Calculated properties

orthorhombic LaAg2Al10 (space group Fmmm) by r2SCAN -> field gradient Vzz (La) 1.11 ×10²¹ V/m², field gradient's asymmetry (La) 0.93, quadrupole coupling size (La) 5.53 MHz, highest NQR line (La) 1.07 MHz, field gradient Vzz (Ag) -3.78 ×10²¹ V/m², field gradient's asymmetry (Ag) 0.39
monoclinic NbPd4Au (space group C2/m) by r2SCAN -> field gradient Vzz (Nb) 2.67 ×10²¹ V/m², field gradient's asymmetry (Nb) 0.30, quadrupole coupling size (Nb) 20.7 MHz, highest NQR line (Nb) 3.42 MHz
monoclinic Fr3Rb2Br5 (space group C2/m) by r²SCAN+rVV10 -> field gradient Vzz (Rb) 1.06 ×10²¹ V/m², field gradient's asymmetry (Rb) 0.09, quadrupole coupling size (Rb) 3.43 MHz, highest NQR line (Rb) 1.72 MHz
MgIr2Zn3 (space group Cmmm) by r2SCAN -> field gradient Vzz (Mg) 2.52 ×10²¹ V/m², field gradient's asymmetry (Mg) 0.37, quadrupole coupling size (Mg) 12.1 MHz, highest NQR line (Mg) 3.54 MHz
orthorhombic Pt3Cd (space group Cmmm) by r2SCAN -> field gradient Vzz (Cd) 5.49 ×10²¹ V/m², field gradient's asymmetry (Cd) 0.48
SrBAsO5 (space group P3121) by r2SCAN -> field gradient Vzz (Sr) -8.71 ×10²¹ V/m², field gradient's asymmetry (Sr) 0.06, quadrupole coupling size (Sr) 64.2 MHz, highest NQR line (Sr) 10.7 MHz, field gradient Vzz (B) 0.81 ×10²¹ V/m², field gradient's asymmetry (B) 1
rhombohedral Mn2Sn(PO4)3 (space group R-3c) by r²SCAN+U -> field gradient Vzz (P) -3.88 ×10²¹ V/m², field gradient's asymmetry (P) 0.90
Rb2Pb2S3 (space group C2/c) by r²SCAN+rVV10 -> field gradient Vzz (Rb) -4.57 ×10²¹ V/m², field gradient's asymmetry (Rb) 0.65, quadrupole coupling size (Rb) 14.7 MHz, highest NQR line (Rb) 7.86 MHz, field gradient Vzz (Pb) -26.7 ×10²¹ V/m², field gradient's asymmetry (Pb) 0.96
Y5Au2Bi (space group I4/mcm) by r2SCAN -> field gradient Vzz (Bi) -13.0 ×10²¹ V/m², field gradient's asymmetry (Bi) 0.00, quadrupole coupling size (Bi) 132 MHz, highest NQR line (Bi) 22.1 MHz
monoclinic MgMn2WO6 (space group P21/c) by r²SCAN+U -> field gradient Vzz (Mg) -0.72 ×10²¹ V/m², field gradient's asymmetry (Mg) 1, quadrupole coupling size (Mg) 3.47 MHz, highest NQR line (Mg) 0.919 MHz, field gradient Vzz (Mn) -3.74 ×10²¹ V/m², field gradient's asymmetry (Mn) 0.29
Sc3GaS2 (space group Immm) by r2SCAN -> field gradient Vzz (Ga) 7.60 ×10²¹ V/m², field gradient's asymmetry (Ga) 0.42, quadrupole coupling size (Ga) 31.4 MHz, highest NQR line (Ga) 16.2 MHz, field gradient Vzz (S) 0.46 ×10²¹ V/m², field gradient's asymmetry (S) 0.80
orthorhombic CsVO2(NO3)2 (space group P212121) by r2SCAN -> field gradient Vzz (Cs) -4.47 ×10²¹ V/m², field gradient's asymmetry (Cs) 0.61, quadrupole coupling size (Cs) 0.370 MHz, highest NQR line (Cs) 0.076 MHz, field gradient Vzz (V) 7.74 ×10²¹ V/m², field gradient's asymmetry (V) 0.73
tetragonal BaAu6Sn2 (space group P4/mmm) by r2SCAN -> field gradient Vzz (Ba) -2.43 ×10²¹ V/m², field gradient's asymmetry (Ba) 0.00, quadrupole coupling size (Ba) 13.8 MHz, highest NQR line (Ba) 6.92 MHz, field gradient Vzz (Sn) 8.18 ×10²¹ V/m², field gradient's asymmetry (Sn) 0.00
orthorhombic K3Ag2F7 (space group Ccce) by r2SCAN -> field gradient Vzz (Ag) 0.89 ×10²¹ V/m², field gradient's asymmetry (Ag) 0.28
orthorhombic PbTiO3 (space group Imma) by r2SCAN -> field gradient Vzz (Pb) -1.48 ×10²¹ V/m², field gradient's asymmetry (Pb) 0.23, field gradient Vzz (Ti) 0.096 ×10²¹ V/m², field gradient's asymmetry (Ti) 0.50, quadrupole coupling size (Ti) 0.575 MHz, highest NQR line (Ti) 0.120 MHz
orthorhombic CaMnO3 (space group Imma) by r²SCAN+U -> field gradient Vzz (Ca) -2.17 ×10²¹ V/m², field gradient's asymmetry (Ca) 0.43, quadrupole coupling size (Ca) 2.14 MHz, highest NQR line (Ca) 0.449 MHz, field gradient Vzz (Mn) -0.32 ×10²¹ V/m², field gradient's asymmetry (Mn) 0.57
monoclinic Cu2HfTe2Se (space group C2/m) by r2SCAN -> field gradient Vzz (Hf) -14.4 ×10²¹ V/m², field gradient's asymmetry (Hf) 0.01, quadrupole coupling size (Hf) 1175 MHz, highest NQR line (Hf) 252 MHz, field gradient Vzz (Se) -16.0 ×10²¹ V/m², field gradient's asymmetry (Se) 0.21
orthorhombic Mg2PSe (space group Cmmm) by r2SCAN -> field gradient Vzz (P) 10.4 ×10²¹ V/m², field gradient's asymmetry (P) 0.34, field gradient Vzz (Se) 5.63 ×10²¹ V/m², field gradient's asymmetry (Se) 0.85
monoclinic Cs2Rb3InCl6 (space group C2/m) by r²SCAN+rVV10 -> field gradient Vzz (Cs) 1.69 ×10²¹ V/m², field gradient's asymmetry (Cs) 0.94, quadrupole coupling size (Cs) 0.140 MHz, highest NQR line (Cs) 0.027 MHz, field gradient Vzz (In) -0.76 ×10²¹ V/m², field gradient's asymmetry (In) 0.78
C22H36F8I2N2O2 (space group P-1) by r²SCAN+rVV10 -> field gradient Vzz (O) -20.8 ×10²¹ V/m², field gradient's asymmetry (O) 0.90, quadrupole coupling size (O) 12.9 MHz, highest NQR line (O) 3.46 MHz, field gradient Vzz (N) -6.80 ×10²¹ V/m², field gradient's asymmetry (N) 0.75
tetragonal TiV2Co9 (space group P4/mmm) by r2SCAN -> field gradient Vzz (Ti) 0.05 ×10²¹ V/m², field gradient's asymmetry (Ti) 0.00, quadrupole coupling size (Ti) 0.277 MHz, highest NQR line (Ti) 0.059 MHz, field gradient Vzz (V) 0.05 ×10²¹ V/m², field gradient's asymmetry (V) 0.00
monoclinic C7H6ClNO3S (space group P21/c) by r²SCAN+rVV10 -> field gradient Vzz (N) -2.39 ×10²¹ V/m², field gradient's asymmetry (N) 0.19, quadrupole coupling size (N) 1.18 MHz, highest NQR line (N) 0.940 MHz, field gradient Vzz (S) -18.1 ×10²¹ V/m², field gradient's asymmetry (S) 0.21
hexagonal ScMoC2 (space group P63/mmc) by r2SCAN -> field gradient Vzz (Sc) 0.74 ×10²¹ V/m², field gradient's asymmetry (Sc) 0.00, quadrupole coupling size (Sc) 3.95 MHz, highest NQR line (Sc) 0.846 MHz, field gradient Vzz (Mo) -4.25 ×10²¹ V/m², field gradient's asymmetry (Mo) 0.00
orthorhombic SrLa2Mg (space group Immm) by r2SCAN -> field gradient Vzz (Sr) 4.42 ×10²¹ V/m², field gradient's asymmetry (Sr) 0.59, quadrupole coupling size (Sr) 32.6 MHz, highest NQR line (Sr) 5.28 MHz, field gradient Vzz (La) 12.2 ×10²¹ V/m², field gradient's asymmetry (La) 0.96
orthorhombic C4H11Br2N (space group Pnma) by r²SCAN+rVV10 -> field gradient Vzz (N) 1.03 ×10²¹ V/m², field gradient's asymmetry (N) 0.18, quadrupole coupling size (N) 0.509 MHz, highest NQR line (N) 0.404 MHz
tetragonal YNi2As2 (space group I4/mmm) by r2SCAN -> field gradient Vzz (Y) -1.40 ×10²¹ V/m², field gradient's asymmetry (Y) 0.00, field gradient Vzz (Ni) 1.49 ×10²¹ V/m², field gradient's asymmetry (Ni) 0.00, quadrupole coupling size (Ni) 5.83 MHz, highest NQR line (Ni) 2.92 MHz
trigonal CsSrMn2Cl8 (space group P-3) by r²SCAN+U+rVV10 -> field gradient Vzz (Cs) 0.94 ×10²¹ V/m², field gradient's asymmetry (Cs) 0.00, quadrupole coupling size (Cs) 0.078 MHz, highest NQR line (Cs) 0.017 MHz, field gradient Vzz (Sr) -2.38 ×10²¹ V/m², field gradient's asymmetry (Sr) 0.00
monoclinic Pb2PtF8 (space group C2/m) by r2SCAN -> field gradient Vzz (Pb) 18.1 ×10²¹ V/m², field gradient's asymmetry (Pb) 0.74
tetragonal Ta8Nb (space group I4/mmm) by r2SCAN -> field gradient Vzz (Nb) 1.07 ×10²¹ V/m², field gradient's asymmetry (Nb) 0.00, quadrupole coupling size (Nb) 8.25 MHz, highest NQR line (Nb) 1.38 MHz
orthorhombic CoCr2SeS3 (space group Imm2) by r2SCAN -> field gradient Vzz (Se) 3.17 ×10²¹ V/m², field gradient's asymmetry (Se) 0.06
monoclinic Hf4Se5S (space group C2/m) by r2SCAN -> field gradient Vzz (S) -0.81 ×10²¹ V/m², field gradient's asymmetry (S) 0.53, quadrupole coupling size (S) 1.36 MHz, highest NQR line (S) 0.710 MHz
Fr2Pb2S3 (space group I213) by r²SCAN+rVV10 -> field gradient Vzz (Fr) 11.2 ×10²¹ V/m², field gradient's asymmetry (Fr) 0.00, field gradient Vzz (Pb) -13.5 ×10²¹ V/m², field gradient's asymmetry (Pb) 0.00, field gradient Vzz (S) 12.6 ×10²¹ V/m², field gradient's asymmetry (S) 0.22